First-principles data

Crystal; Symmetry; Theory; Result
orthorhombic TiTaB2; Amm2, No. 38; r²SCAN; "ε_2^inter(0.5 eV) 14; ε_2^inter(0.75 eV) 14; ε_2^inter(1 eV) 16; ε_2^inter(1.25 eV) 17; ε_2^inter(1.5 eV) 17; ε_2^inter(2 eV) 19"
orthorhombic CaPdP; Pmc21, No. 26; r²SCAN; "ε_2^inter(3 eV) 9.8; ε_2^inter(5 eV) 5.5"
rhombohedral Ac2RhCl; R-3m, No. 166; r2SCAN+rVV10; "ε_2^inter(0.5 eV) 53; ε_2^inter(0.75 eV) 23; ε_2^inter(1 eV) 19; ε_2^inter(1.25 eV) 12; ε_2^inter(1.5 eV) 7.5; ε_2^inter(2 eV) 7.2"
cubic MgNbRhZn; F-43m, No. 216; r²SCAN; "ε_2^inter(0.5 eV) 12; ε_2^inter(0.75 eV) 26; ε_2^inter(1 eV) 27; ε_2^inter(1.25 eV) 32; ε_2^inter(1.5 eV) 75; ε_2^inter(2 eV) 35"